crystal, symmetry, system, method, result, experiment
Ni8Pt, Immm, -, "phonons alone in PBEsol, with the spins held in order, at 300 K", resistivity due to electron-phonon scattering at 300 K 2.89 micro-ohm cm; phonon-limited electron MFP at 300 K 47.2 nm, -
In2PS, #123, spin-orbit: if heavy, "phonons alone in r²SCAN, at 300 K", "resistivity due to electron-phonon scattering at 300 K 13.66 micro-ohm cm; electronic mean free path ℓ at T = 300 K from r²SCAN, with any spin–orbit coupling correction included 12.3 nm", -
Fe2Ni3Pt3, Im-3m, -, "phonons alone in PBEsol, with the spins held in order, at 300 K", resistivity due to electron-phonon scattering at 300 K 4.53 micro-ohm cm; phonon-limited electron MFP at 300 K 37.8 nm, -
BaAg3AuCd, #187, spin-orbit: if heavy, "the Boltzmann equation for a metal (on r²SCAN's electron-phonon coupling, with PBEsol's spin-orbit correction)", "resistivity due to electron-phonon scattering at 300 K 20.49 micro-ohm cm; phonon-limited resistivity at 300 K along the most conductive direction (r2SCAN, with any spin-orbit correction) 11.74 micro-ohm cm; r2SCAN electrical resistivity anisotropy ratio (max/min, including any SOC correction) 2.78; electronic mean free path ℓ at T = 300 K from r²SCAN, with any spin–orbit coupling correction included 7.8 nm; r2SCAN Drude scattering time τ of electrons at 300 K, including any SOC correction 8.5 fs; electrical resistivity of a square nanowire 8 nm wide at 300 K (r2SCAN, with any SOC correction) 19.1 micro-ohm cm", -
VMnCo4Ge2, I41/amd, -, "phonons alone in PBEsol, with the spins held in order, at 300 K", resistivity due to electron-phonon scattering at 300 K 207.81 micro-ohm cm; phonon-limited electron MFP at 300 K 2.3 nm, -
L12 Fe3Al, -, -, "phonons alone in PBEsol, with the spins held in order, at 300 K", resistivity due to electron-phonon scattering at 300 K 19.47 micro-ohm cm; phonon-limited electron MFP at 300 K 11.4 nm, Fe3Al (Fm-3m): resistivity 80 μΩ cm
Hf4InGaC2, P-6m2, spin-orbit: if heavy, "the Boltzmann equation for a metal (on r²SCAN's electron-phonon coupling, with PBEsol's spin-orbit correction)", "resistivity due to electron-phonon scattering at 300 K 16.42 micro-ohm cm; phonon-limited resistivity at 300 K along the most conductive direction (r2SCAN, with any spin-orbit correction) 11.53 micro-ohm cm; r2SCAN electrical resistivity anisotropy ratio (max/min, including any SOC correction) 9.38; electronic mean free path ℓ at T = 300 K from r²SCAN, with any spin–orbit coupling correction included 12.2 nm; r2SCAN Drude scattering time τ of electrons at 300 K, including any SOC correction 18.0 fs; electrical resistivity of a square nanowire 8 nm wide at 300 K (r2SCAN, with any SOC correction) 20.1 micro-ohm cm", -
L12 Co3Pt, -, -, "phonons alone in PBEsol, with the spins held in order, at 300 K", resistivity due to electron-phonon scattering at 300 K 3.48 micro-ohm cm; phonon-limited electron MFP at 300 K 44.0 nm, -
Sc3CdO, #221, spin-orbit: if heavy, "phonons alone in r²SCAN, at 300 K", "resistivity due to electron-phonon scattering at 300 K 23.52 micro-ohm cm; electronic mean free path ℓ at T = 300 K from r²SCAN, with any spin–orbit coupling correction included 9.8 nm", -
Th4C3As, R-3m, spin-orbit: if heavy, "the Boltzmann equation for a metal (on r²SCAN's electron-phonon coupling, with PBEsol's spin-orbit correction)", "resistivity due to electron-phonon scattering at 300 K 71.29 micro-ohm cm; phonon-limited resistivity at 300 K along the most conductive direction (r2SCAN, with any spin-orbit correction) 49.43 micro-ohm cm; r2SCAN electrical resistivity anisotropy ratio (max/min, including any SOC correction) 12.50; electronic mean free path ℓ at T = 300 K 5.2 nm; r2SCAN Drude scattering time τ of electrons at 300 K, including any SOC correction 9.6 fs; electrical resistivity of a square nanowire 8 nm wide at 300 K (r2SCAN, with any SOC correction) 72.9 micro-ohm cm", -
VO2, #102, -, "phonons alone in PBEsol, with the spins held in order, at 300 K", resistivity due to electron-phonon scattering at 300 K 136.01 micro-ohm cm; phonon-limited electron MFP at 300 K 1.6 nm, -
CaCu2Al, #194, spin-orbit: if heavy, "phonons alone in r²SCAN, at 300 K", "resistivity due to electron-phonon scattering at 300 K 6.65 micro-ohm cm; electronic mean free path ℓ at T = 300 K from r²SCAN, with any spin–orbit coupling correction included 16.2 nm", -
Na7ScSe2, R-3m, spin-orbit: if heavy, "phonons alone in r²SCAN, at 300 K", "resistivity due to electron-phonon scattering at 300 K 10.22 micro-ohm cm; electronic mean free path ℓ at T = 300 K from r²SCAN, with any spin–orbit coupling correction included 24.3 nm", -
YThH4, #123, spin-orbit: if heavy, "the Boltzmann equation for a metal (on r²SCAN's electron-phonon coupling, with PBEsol's spin-orbit correction)", "resistivity due to electron-phonon scattering at 300 K 12.90 micro-ohm cm; phonon-limited resistivity at 300 K along the most conductive direction (r2SCAN, with any spin-orbit correction) 12.63 micro-ohm cm; r2SCAN electrical resistivity anisotropy ratio (max/min, including any SOC correction) 1.03; electronic mean free path ℓ at T = 300 K from r²SCAN, with any spin–orbit coupling correction included 16.2 nm; r2SCAN Drude scattering time τ of electrons at 300 K, including any SOC correction 26.3 fs; electrical resistivity of a square nanowire 8 nm wide at 300 K (r2SCAN, with any SOC correction) 22.8 micro-ohm cm", -
ZrTiN2, #166, spin-orbit: if heavy, "phonons alone in r²SCAN, at 300 K", "resistivity due to electron-phonon scattering at 300 K 19.78 micro-ohm cm; electronic mean free path ℓ at T = 300 K from r²SCAN, with any spin–orbit coupling correction included 3.7 nm", -
Nb5Mo3, #229, spin-orbit: if heavy, "phonons alone in r²SCAN, at 300 K", "resistivity due to electron-phonon scattering at 300 K 8.04 micro-ohm cm; electronic mean free path ℓ at T = 300 K from r²SCAN, with any spin–orbit coupling correction included 8.2 nm", -
ScZrN2, R-3m, spin-orbit: if heavy, "phonons alone in r²SCAN, at 300 K", "resistivity due to electron-phonon scattering at 300 K 13.47 micro-ohm cm; electronic mean free path ℓ at T = 300 K from r²SCAN, with any spin–orbit coupling correction included 8.0 nm", -
Li3Pt4Ge, #65, spin-orbit: if heavy, "the Boltzmann equation for a metal (on r²SCAN's electron-phonon coupling, with PBEsol's spin-orbit correction)", "resistivity due to electron-phonon scattering at 300 K 5.79 micro-ohm cm; phonon-limited resistivity at 300 K along the most conductive direction (r2SCAN, with any spin-orbit correction) 5.57 micro-ohm cm; r2SCAN electrical resistivity anisotropy ratio (max/min, including any SOC correction) 1.11; electronic mean free path ℓ at T = 300 K from r²SCAN, with any spin–orbit coupling correction included 37.5 nm; r2SCAN Drude scattering time τ of electrons at 300 K, including any SOC correction 33.5 fs; electrical resistivity of a square nanowire 8 nm wide at 300 K (r2SCAN, with any SOC correction) 28.7 micro-ohm cm", -
Fe5Co4Al, #166, -, "phonons alone in PBEsol, with the spins held in order, at 300 K", resistivity due to electron-phonon scattering at 300 K 4.97 micro-ohm cm; phonon-limited electron MFP at 300 K 36.1 nm, -
CaCoAl4As2, #166, spin-orbit: if heavy, "phonons alone in r²SCAN, at 300 K", "resistivity due to electron-phonon scattering at 300 K 25.92 micro-ohm cm; electronic mean free path ℓ at T = 300 K from r²SCAN, with any spin–orbit coupling correction included 18.0 nm", -
FeCo9, #83, -, "phonons alone in PBEsol, with the spins held in order, at 300 K", resistivity due to electron-phonon scattering at 300 K 2.48 micro-ohm cm; phonon-limited electron MFP at 300 K 61.0 nm, "FeCo9 (Fm-3m): resistivity 19 μΩ cm (film, 20 Å thick)"